Computed values

| compound | symmetry | system | method | remark | result |
|---|---|---|---|---|---|
| Sr2BiSb2 | Immm | same cell size and shape as Ba2BiSb2 | MACE-MPA-0 (machine-learned potential) | - | lowest optical phonon frequency at Γ (imaginary shown as negative) 35.30 cm⁻¹ |
| WPt2S2Se4 | P3m1 | - | rVV10 | - | lowest optical phonon frequency at Γ (imaginary shown as negative) 22.62 cm⁻¹ |
| GaAlPBi | P3m1 | - | r²SCAN | metallic, and in good metals electrons carry most of the heat; the lattice part leaves out scattering by electrons, so may be too high | lowest optical phonon frequency at Γ (imaginary shown as negative) 55.28 cm⁻¹; mean phonon thermal conductivity κph at a temperature of 300 K 17.46 W/(m·K); κ_lat ⊥ c at 300 K 19.94 W/(m·K); κL along the c axis at 300 K 12.50 W/(m·K); average κL at 300 K (isotopically pure) 17.56 W/(m·K) |
| Ga5P4As | I-4m2 | - | DFT-LDA | - | lowest optical phonon frequency at Γ (imaginary shown as negative) 70.06 cm⁻¹ |
| In3Al2P4N | R3m | - | PET-MAD-S 1.6 (machine-learned potential) | - | lowest optical phonon frequency at Γ (imaginary shown as negative) -39.63 cm⁻¹ |
| Yb4Sb2O | I4/mmm | same cell size and shape as Eu4Sb2O | GGA-PBEsol | - | lowest optical phonon frequency at Γ (imaginary shown as negative) -50.08 cm⁻¹ |
| Ti4Si3Pd | P4/mmm | - | GGA-PBEsol | - | lowest optical phonon frequency at Γ (imaginary shown as negative) 78.57 cm⁻¹ |
| TaAuCu | P-6m2 | - | GGA-PBEsol | - | lowest optical phonon frequency at Γ (imaginary shown as negative) 77.63 cm⁻¹; phonon-limited basal-plane resistivity at 300 K 33.37 μΩ·cm; ρc (phonon-limited, 300 K) 5.880 μΩ·cm; dimensionless electron–phonon coupling λel-ph 0.260; electronic mean free path at T = 300 K 10.55 nm |
| B2NP | P-4m2 | (110) biaxial strain, ε = -3% | GFN1-xTB (tight binding) | - | lowest optical phonon frequency at Γ (imaginary shown as negative) 229.5 cm⁻¹ |
| Hf3Si2 | P4/mbm | (110) biaxial strain, ε = -1% | MACE-MPA-0 (machine-learned potential) | - | lowest optical phonon frequency at Γ (imaginary shown as negative) 82.53 cm⁻¹ |
| AgCuSn2 | P4/mmm | - | GGA-PBEsol | - | lowest optical phonon frequency at Γ (imaginary shown as negative) 28.97 cm⁻¹ |
| rutile SnO2 | P4_2/mnm | applied [001]–[110] shear of +2.4% | HISS | - | lowest optical phonon frequency at Γ (imaginary shown as negative) 139.5 cm⁻¹ |
| SnPtS2Te2 | P3m1 | +2% biaxial strain in (0001), no Poisson relaxation | r²SCAN+D3(BJ) | - | lowest optical phonon frequency at Γ (imaginary shown as negative) 22.14 cm⁻¹ |
| Mn3Rh | Pm-3m | +2.25% biaxial strain in the (001) plane, other dimensions held | r²SCAN | doubtful | lowest optical phonon frequency at Γ (imaginary shown as negative) 222.6 cm⁻¹ |
| Pb4Se2STe | Cm | +2% [001] uniaxial strain | GFN1-xTB (tight binding) | - | lowest optical phonon frequency at Γ (imaginary shown as negative) 37.38 cm⁻¹ |
| NbRh2Hg | I4/mmm | (001) biaxial strain, ε = -2% | SevenNet-l3i5 (machine-learned potential) | - | lowest optical phonon frequency at Γ (imaginary shown as negative) -73.66 cm⁻¹ |